DFT results

compound	space group	theory	result
LaIr2Al9	I41/amd	r2SCAN	average net Bader charge per La atom 1.34 e; average net Bader charge per Ir atom -5.34 e; average net Bader charge per Al atom 1.04 e
C10H8Cl2MnN2	Pban, No. 50	r2SCAN+rVV10	average net Bader charge per N atom -1.35 e; average net Bader charge per H atom 0.10 e; average net Bader charge per Mn atom 1.45 e; average net Bader charge per C atom 0.20 e; average net Bader charge per Cl atom -0.75 e
Pb2AgCsCl7	I-4m2, No. 119	r2SCAN+rVV10	average net Bader charge per Cs atom 0.89 e; average net Bader charge per Ag atom 0.69 e; average net Bader charge per Pb atom 1.40 e; average net Bader charge per Cl atom -0.62 e
ZnCeAsN	R-3m, No. 166	r2SCAN	average net Bader charge per Ce atom 1.96 e; average net Bader charge per Zn atom 0.56 e; average net Bader charge per As atom -1.05 e; average net Bader charge per N atom -1.48 e
ZnNi6Zr2	P-3m1, No. 164	r2SCAN	average net Bader charge per Zr atom 1.64 e; average net Bader charge per Ni atom -0.53 e; average net Bader charge per Zn atom -0.10 e
Nb5GaAs2	I4/mcm	r2SCAN	average net Bader charge per Nb atom 0.72 e; average net Bader charge per Ga atom -0.89 e; average net Bader charge per As atom -1.36 e
Au2Rb2SeS	Amm2, No. 38	r2SCAN+rVV10	average net Bader charge per Rb atom 0.81 e; average net Bader charge per Au atom -0.12 e; average net Bader charge per Se atom -0.64 e; average net Bader charge per S atom -0.75 e
CaAg12	I4/mmm	r2SCAN	average net Bader charge per Ca atom 1.47 e; average net Bader charge per Ag atom -0.12 e
RbRuHCl6	P-1	r2SCAN+rVV10	average net Bader charge per Rb atom 0.89 e; average net Bader charge per Ru atom 1.42 e; average net Bader charge per H atom 0.42 e; average net Bader charge per Cl atom -0.45 e
NaEu(SO4)2	P21/m	r2SCAN	average net Bader charge per Na atom 0.92 e; average net Bader charge per Eu atom 2.23 e; average net Bader charge per S atom 4.09 e; average net Bader charge per O atom -1.42 e
AgCuPd	C2/m, No. 12	r2SCAN	average net Bader charge per Pd atom -0.26 e; average net Bader charge per Cu atom 0.21 e; average net Bader charge per Ag atom 0.05 e
Lu3PO3	C2/m, No. 12	r2SCAN	average net Bader charge per Lu atom 2.07 e; average net Bader charge per P atom -1.89 e; average net Bader charge per O atom -1.44 e